HSE06 run on monoclinic hafnium(IV) oxide, N-on-O substitution adjacent to a N-on-O substitution, charge +3, spin 1/2, on the O site with 3 Hf at a mean 2.08 Å and the O site with 3 Hf at a mean 2.08 Å, about C1 symmetry, nucleus: O with 4 Hf at 2.14 to 2.24 Å, 2.6 Å from the atom with the most spin finished: principal ¹⁷O hyperfine value (smallest in size) = -1.33 MHz, principal ¹⁷O hyperfine value (middle in size) = -1.50 MHz, principal ¹⁷O hyperfine value (largest in size) = -5.69 MHz, core-polarization part of the isotropic ¹⁷O hyperfine coupling = 0.84 MHz
optB86b-vdW run on AbA BaB stacking configuration of the H-MoSTe-on-MoSe2 bilayer (Te-Mo-S, Te facing MoSe2), site letters run upward, cations lowercase and anions uppercase, layers constrained to equal in-plane lattice constants (remark: not checked against measurements) finished: electrostatic potential step (vacuum above minus below) = -1315.2 mV, interlayer shear mode of rigid layers = 19.7 cm-1, interlayer breathing mode of rigid layers = 30.5 cm-1
r²SCAN + spin-orbit coupling + Boltzmann transport with a constant mean free path run on rubidium-intercalated graphite (RbC8), relaxed using the r2SCAN functional, a the shortest axis and c the longest (remark: not checked against measurements) finished: transverse orbital magnetoresistance Δρ/ρ (averaged over three axes, with field times mean free path at 100 T nm) = 1.5 %, transverse orbital magnetoresistance Δρ/ρ (averaged over three axes, with field times mean free path at 1000 T nm) = 51 %, longitudinal orbital magnetoresistance Δρ/ρ (averaged over three axes, with field times mean free path at 100 T nm) = 0.82 %, longitudinal orbital magnetoresistance Δρ/ρ (averaged over three axes, with field times mean free path at 1000 T nm) = 22 %
r2SCAN run on amorphous In-Ga-Zn-O (In:Ga:Zn = 1:4:1), Ga atom (neighbours O at 1.81, 1.85, 1.87 and 1.90 Å; nearest metal Ga at 3.19 Å; 6.79 Å from the defect) at an O vacancy holding one H (charge 0; as H on metal; the missing O was bonded to 1 In, 2 Ga and 1 Zn; nearest metals Ga at 1.8 Å, Zn at 2.1 Å, In at 2.3 Å, Ga at 2.5 Å and Ga at 3.5 Å) (remark: a learned potential made the glass; it may ionize in a larger cell; this form is never the stable one in HSE06) finished: net s spin on the atom (in its PAW sphere) = 0.010 electrons, net p spin on the atom (in its PAW sphere) = 0.006 electrons, net d spin on the atom (in its PAW sphere) = 0.001 electrons
r2SCAN run on an O vacancy near the interface of Si4O5N2 on Si(001), 1.3 Å into the amorphous Si4O5N2 from interface 2, at a site bonded to 2 Si (remark: one site in one model; one charge is only metastable; the same calculation in HSE06 missed its lab check) finished: transition level above valence band of Si (+2/+1) = -0.37 eV, transition level above valence band of Si (+2/0) = -1.08 eV, transition level above valence band of Si (+1/0) = -1.79 eV
r2SCAN run on interstitial H at the Σ9 (221)[1-10] symmetric tilt grain boundary in CsCl-type NiAl, one solute atom per 0.74 nm² (remark: not checked against measurements) finished: segregation energy from an interstitial site in bulk NiAl (negative if bound) (most stable site) = -0.57 eV
optB88-vdW//r²SCAN+rVV10 run on clean W(110), reaction AlMe2(OiPr) → AlMe(OiPr)* + Me* (AlMe2(OiPr) = isopropoxodimethylaluminium) at a full inhibitor layer of butanethiol (bound by BuSH → C4H9* + S* + ½ H2; 2.7 per nm²), 1.48 nm² supercell (remark: not checked against measurements; from a constrained structure, not a true saddle; the inhibitors move aside, over an unknown barrier; the top may be a constrained point on the way into the layer) finished: transition-state energy (relative to the separated reactants) = -0.39 eV, shift of the transition-state energy by the inhibitor (inhibited less uninhibited surface, each at its best site) = 2.15 eV
HSE06 run on ferroelectric LiTaO3 (space group R3c), Ru on Li's site finished: distance from the Ru atom to its nearest neighbour, O (charge +5) = 1.80 Å, displacement of the Ru atom from the lattice site (charge +5) = 0.23 Å, distance from the Ru atom to its nearest neighbour, O (charge +4) = 1.91 Å, displacement of the Ru atom from the lattice site (charge +4) = 0.26 Å, distance from the Ru atom to its nearest neighbour, O (charge +3) = 1.94 Å, displacement of the Ru atom from the lattice site (charge +3) = 0.28 Å
PBEsol on r²SCAN+rVV10 geometries run on a free-standing (011) film of 5 cation layers cut from non-polar orthorhombic (Pbcn) ZrO2, indexed on a 5.0 × 5.6 × 5.2 Å cell, bare (remark: not checked against measurements; the Pbcn crystal isn't quite a minimum; it may have no barrier to the lower form; only metastable) finished: surface energy (mean of both faces) = 1.59 J/m², energy relative to the bulk monoclinic (P21/c) phase = 924.8 meV per cation, magnitude of the difference between its faces' vacuum levels = 0.00 eV
rev-vdW-DF2//r²SCAN+rVV10 run on clean Cu(111), reaction SiMe3Cl → SiMe3* + Cl* (SiMe3Cl = chlorotrimethylsilane), 0.88 nm² supercell (remark: r2SCAN+rVV10 missed its lab check on barriers) finished: activation barrier (from the adsorbed state) = 1.01 eV, transition-state energy (relative to the separated reactants) = 0.59 eV
PBEsol run on t-HfO2:Yb (P42/nmc) with 6.25% Yb on the cation sublattice and 1.56% charge-compensating V_O on the O sublattice, σ = 0, single SQS configuration, Hf30Yb2O63 (remark: not checked against measurements; 4f levels left out) finished: theoretical band gap (counting any defect levels) = 4.35 eV
ωB97X-D3(BJ) run on gaseous GaF3(OMe2)⁺, doublet, in loosely held pieces, cation of: (dimethyl ether)trifluorogallium finished: Hirshfeld charge on the Ga atom = 0.88 e, least positive Hirshfeld charge on one F atom = -0.26 e, most positive Hirshfeld charge on one F atom = -0.23 e, Hirshfeld spin population on the Ga atom = 0.00, lowest Hirshfeld spin population on one F atom = 0.00, highest Hirshfeld spin population on one F atom = 0.01
ωB97X-D3(BJ) run on the reactant complex of the gas-phase reaction MoO2Br2 + cyclo[OSiH2OSiH2OSiH2OSiH2] → MoO2(OSiH2OSiH2OSiH2OSiH2Br)Br, singlet; second reactant: a molecular model of a siloxane ring of four Si; surface modeled: silica finished: Mo-Br distance (bond that the reaction breaks) = 2.39 Å, Mo-Br Mayer bond order (bond that the reaction breaks) = 1.08, Si-O distance (bond that the reaction breaks) = 1.65 Å, Si-O Mayer bond order (bond that the reaction breaks) = 1.03, Mo-O distance (bond that the reaction forms) = 2.92 Å, Mo-O Mayer bond order (bond that the reaction forms) = 0.09
r²SCAN+rVV10 run on β-Si3N4(0001) with 6.0 NH2 and 6.0 NH per nm², etch step (*N)2SiF2 + FNO(g) → (*N)SiF3 + *N(NO) (FNO breaking the Si-N back bond; once the site has reacted with 1 HF; the site also has a dative bond to *NH2), 1.50 nm² cell finished: zero-point correction to the activation barrier (from the adsorbed state) = 0.02 eV, zero-point correction to the transition-state energy (relative to the separated reactants) = 0.05 eV, zero-point correction to the adsorption energy before reaction = 0.02 eV, zero-point correction to the reaction energy (from the separated reactants to the product) = 0.09 eV
PBE0-D3(BJ) run on gaseous Zr(MeCp)Br3 finished: shortest Zr-C distance (centre to ligand) = 2.473 Å, longest Zr-C distance (centre to ligand) = 2.494 Å, Zr-Br distance (centre to ligand) = 2.511 Å, intrinsic atomic orbital charge on the central Zr = 1.14 e, Bader charge on the central Zr = 2.16 e
ωB97M-V//r²SCAN+rVV10 with a CCSD(T) cluster correction run on α-cristobalite SiO2(101) with single silanols (one OH per surface Si) at 4.9 per nm², reaction O-H* + SiMe3(NC4H8) → O-SiMe3* + pyrrolidine (first ligand exchange), 1.63 nm² surface cell (remark: not checked against measurements; the by-product is still bonded) finished: reaction energy (from the separated reactants to the adsorbed products, before desorption) = -0.63 eV